compound  system  functional  remark  result
CH₃OH* → CH₃O* + H* on Ru(0001) precovered with 1.3 dmpd nm⁻²  1.59 nm² cell, dmpd: 2,4-dimethylpentadienyl  harmonic transition-state theory on rev-vdW-DF2  this method missed its lab check on clean surfaces' barriers  200 °C forward rate constant, log10(k/s⁻¹) 9.0; 300 °C forward rate constant, log10(k/s⁻¹) 9.6; 400 °C forward rate constant, log10(k/s⁻¹) 10.1; log₁₀(k_−1/s⁻¹), reverse step, per site with θ = 1 for each reacting adsorbate, T = 300 °C 3.8
N₂H₄* → NH₂NH* + H* on Ir(100)  -  harmonic transition-state theory on RPBE//rev-vdW-DF2  -  200 °C forward rate constant, log10(k/s⁻¹) 7.6; 300 °C forward rate constant, log10(k/s⁻¹) 8.6; 400 °C forward rate constant, log10(k/s⁻¹) 9.3; log₁₀(k_−1/s⁻¹), reverse step, per site with θ = 1 for each reacting adsorbate, T = 300 °C 5.4; reactive sticking coefficient at 300 °C (log10) -0.6